Computed values

[PBEsol] CsScO2 [P63/mmc], on the lattice of CsLuO2: lowest optical phonon at the zone centre (negative if imaginary) = 33.64 cm⁻¹
[rVV10] hexagonal TiSSe [P6_3mc, No. 186], at the lattice parameters of SnSSe: lowest optical phonon at the zone centre (negative if imaginary) = -61.74 cm⁻¹
[r²SCAN] MgCd2Zn3Te6 [P3m1]: lowest optical phonon at the zone centre (negative if imaginary) = 20.85 cm⁻¹, mean electronic relative permittivity = 7.249, long-wavelength refractive index (mean over directions) = 2.692
[PBEsol] tetragonal Bi2YO4Br [P4/mmm, No. 123]: lowest optical phonon at the zone centre (negative if imaginary) = 57.69 cm⁻¹, mean lattice thermal conductivity at 300 K = 7.400 W/(m K), lattice thermal conductivity across the c axis at 300 K = 10.35 W/(m K), mean lattice thermal conductivity at 300 K with a single isotope of each element = 7.431 W/(m K)
[SOGGA11] tetragonal BiZnO2I [I4mm, No. 107] (remark: doubtful: it relaxed to a cell whose proportions differ from the given one's by over 8%): lowest optical phonon at the zone centre (negative if imaginary) = 63.59 cm⁻¹
[PET-OMAD-S+D3(BJ) (machine-learned potential)] trigonal WAlLuO6 [P312, No. 149]: lowest optical phonon at the zone centre (negative if imaginary) = 96.08 cm⁻¹
[vdW-DF3-opt1] tetragonal HgMgTe2 [P-4m2, No. 115]: lowest optical phonon at the zone centre (negative if imaginary) = 25.97 cm⁻¹
[PBEsol] AuGe2SiP4 [Fmm2]: lowest optical phonon at the zone centre (negative if imaginary) = 68.72 cm⁻¹
[BLYP] tetragonal LiO [P4_2/mnm, No. 136]: lowest optical phonon at the zone centre (negative if imaginary) = 132.8 cm⁻¹
[HSE06] trigonal Ti5TaC3 [P31m, No. 157]: lowest optical phonon at the zone centre (negative if imaginary) = 165.1 cm⁻¹
[r²SCAN] monoclinic Ge2O3 [P2_1/c, No. 14]: lowest optical phonon at the zone centre (negative if imaginary) = 100.1 cm⁻¹, mean electronic relative permittivity = 5.367, long-wavelength refractive index (mean over directions) = 2.317
[rVV10] monoclinic TiZrHfS6 [Cm, No. 8], +2.4% [010] uniaxial strain: lowest optical phonon at the zone centre (negative if imaginary) = -85.34 cm⁻¹